Simulation summary

melt-quenched amorphous PbTeO<sub>x</sub> (Pb:Te = 23:77)
functional: r2SCAN meta-GGA
remark: a learned potential made the glass
static dielectric constant: 26.2

melt-quenched amorphous tin gallium indium oxide (Sn<sub>0.46</sub>Ga<sub>0.34</sub>In<sub>0.2</sub>O<sub>1.73</sub>)
functional: r2SCAN+rVV10
remark: a learned potential made the glass
density: 6.304 g/cm³
Young's modulus: 118 GPa
mean coordination of the cations: 5.42
mean bond length: 2.037 Å
formation energy: -1.83 eV/atom

melt-quenched amorphous Ge–Te–Se (27 at.% Ge, 14 at.% Te and 59 at.% Se)
functional: r2SCAN meta-GGA
remark: a learned potential made the glass
static dielectric constant: 9.78

melt-quenched amorphous Si<sub>0.71</sub>Zn<sub>0.29</sub>O<sub>x</sub>
functional: r2SCAN with HSE06's shift
remark: a learned potential made the glass
calculated Tauc gap: 4.76 eV
refractive index at 633 nm: 1.547

amorphous Ge10Te90 oxide
functional: r2SCAN+rVV10
remark: a learned potential made the glass
density: 5.546 g/cm³
Young's modulus: 47.4 GPa
mean coordination of the cations: 4.16
mean bond length: 1.948 Å
formation energy: -1.14 eV/atom

amorphous Si68Al26B6 oxynitride with 45% N
functional: r2SCAN meta-GGA
remark: a learned potential made the glass
static dielectric constant: 6.93

melt-quenched amorphous Ta<sub>0.61</sub>Bi<sub>0.29</sub>Al<sub>0.1</sub>O<sub>x</sub>
functional: r2SCAN+rVV10
remark: a learned potential made the glass
density: 7.841 g/cm³
Young's modulus: 79.1 GPa
mean coordination of the cations: 5.65
mean bond length: 2.067 Å
formation energy: -2.66 eV/atom

melt-quenched amorphous La<sub>0.66</sub>Ba<sub>0.34</sub>O<sub>x</sub>
functional: r2SCAN with HSE06's shift
remark: a learned potential made the glass
calculated Tauc gap: 4.43 eV
refractive index at 633 nm: 2.013